Calculated properties

adlayer of ScCp on Sc/Si-terminated ScSi(010) (axes c < a < b), 1.16 nm² cell / RPBE//rev-vdW-DF2 (remark: not checked against measurements) / average formation energy per adsorbate at a coverage of 0.9 nm⁻², relative to bulk Sc and gas-phase CH₄ and H₂ 5.86 eV / average formation energy per adsorbate at a coverage of 3.4 nm⁻², relative to bulk Sc and gas-phase CH₄ and H₂ 5.45 eV / average formation energy per adsorbate at a coverage of 4.3 nm⁻², relative to bulk Sc and gas-phase CH₄ and H₂ 5.66 eV
adlayer of hfac on Ir(111), 1.61 nm² cell, hfac: hexafluoroacetylacetonate / optB88-vdW//rev-vdW-DF2 (remark: not checked against measurements; lies above a mixture of thinner and denser layers in rev-vdW-DF2) / coverage-dependent average formation energy per adsorbate, θ = 1.2 nm⁻², relative to H₂O, CH₄, HF and H₂ in the gas phase 8.22 eV
surface-bound SiF on the (110) facet of molybdenum, 1.12 nm² cell / rev-vdW-DF2 (remark: at best metastable in rev-vdW-DF2) / coverage-dependent average formation energy per adsorbate, θ = 14.3 nm⁻², relative to HF, SiH₄ and H₂ in the gas phase -1.95 eV
atomic Br adlayer on Si-terminated Mo₃Si(110), 1.35 nm² cell / RPBE//rev-vdW-DF2 (remark: not checked against measurements; at best metastable in rev-vdW-DF2) / mean reaction energy per adsorbate for forming the adlayer from Br₂(g), at 11.8 nm⁻² -0.27 eV
an adlayer of atomic N on Co(0001), 0.85 nm² cell / r2SCAN+rVV10//rev-vdW-DF2 (remark: not checked against measurements; its magnetic state may differ from rev-vdW-DF2's) / mean reaction energy per adsorbate for forming the adlayer from N₂(g), at 4.7 nm⁻² -0.20 eV / mean reaction energy per adsorbate for forming the adlayer from N₂(g), at 7.1 nm⁻² -0.12 eV / mean reaction energy per adsorbate for forming the adlayer from N₂(g), at 9.4 nm⁻² 0.00 eV / mean reaction energy per adsorbate for forming the adlayer from N₂(g), at 10.6 nm⁻² 0.12 eV / mean reaction energy per adsorbate for forming the adlayer from N₂(g), at 11.8 nm⁻² 0.18 eV / mean reaction energy per adsorbate for forming the adlayer from N₂(g), at 14.1 nm⁻² 0.39 eV
atomic O adlayer on Al-terminated Al₃Ta(110), 1.4 nm² cell / RPBE//rev-vdW-DF2 (remark: not checked against measurements; the surface itself rearranges; lies above a mixture of thinner and denser layers in rev-vdW-DF2) / mean reaction energy per adsorbate for forming the adlayer from O₂(g), at 12.9 nm⁻² -3.56 eV
layer of N adatoms on the (211) surface of Rh, 1.07 nm² cell / RPBE//rev-vdW-DF2 / mean reaction energy per adsorbate for forming the adlayer from N₂(g), at 0.9 nm⁻² -0.23 eV / mean reaction energy per adsorbate for forming the adlayer from N₂(g), at 3.7 nm⁻² -0.01 eV / mean reaction energy per adsorbate for forming the adlayer from N₂(g), at 5.6 nm⁻² 0.14 eV / mean reaction energy per adsorbate for forming the adlayer from N₂(g), at 7.5 nm⁻² 0.29 eV
an adlayer of atomic I on Ni/Si-terminated NiSi(111), 1.16 nm² cell / RPBE//rev-vdW-DF2 (remark: not checked against measurements; at best metastable in rev-vdW-DF2) / mean reaction energy per adsorbate for forming the adlayer from I2(g), at 8.6 nm⁻² -0.29 eV
an adlayer of atomic P on Si-terminated hexagonal MoSi2(10-11), 1.07 nm² cell / RPBE//rev-vdW-DF2 (remark: not checked against measurements; the surface itself rearranges) / mean formation energy per adsorbate at 7.5 per nm², against PH₃(g) and H₂(g) -0.45 eV / mean formation energy per adsorbate at 9.4 per nm², against PH₃(g) and H₂(g) -0.34 eV / mean formation energy per adsorbate at 11.2 per nm², against PH₃(g) and H₂(g) -0.23 eV / mean formation energy per adsorbate at 13.1 per nm², against PH₃(g) and H₂(g) -0.12 eV / mean formation energy per adsorbate at 15.0 per nm², against PH₃(g) and H₂(g) -0.01 eV
CH/Al₃Sc(111), Al/Sc-terminated surface, 1.16 nm² cell / r2SCAN+rVV10//rev-vdW-DF2 (remark: not checked against measurements; lies above a mixture of thinner and denser layers in rev-vdW-DF2; may be too high, as it was run without spin) / mean formation energy per adsorbate at 5.2 per nm², against CH₄(g) and H₂(g) 1.25 eV
CH₃O adsorbate layer on the Si termination of TiSi(210) (axis convention b < c < a), 0.97 nm² cell / RPBE//rev-vdW-DF2 (remark: not checked against measurements; the surface itself rearranges; at best metastable in rev-vdW-DF2; may be far too high, as forms that rebuild the surface were set aside) / coverage-dependent average formation energy per adsorbate, θ = 14.4 nm⁻², relative to CH₄, H₂O and H₂ in the gas phase 2.32 eV
layer of H adatoms on the (0001) surface of Ru, 1.02 nm² cell / RPBE//rev-vdW-DF2 / mean reaction energy per adsorbate for forming the adlayer from H₂(g), at 15.7 nm⁻² -0.40 eV / mean reaction energy per adsorbate for forming the adlayer from H₂(g), at 17.7 nm⁻² -0.32 eV / mean reaction energy per adsorbate for forming the adlayer from H₂(g), at 21.6 nm⁻² -0.20 eV / mean reaction energy per adsorbate for forming the adlayer from H₂(g), at 23.6 nm⁻² -0.15 eV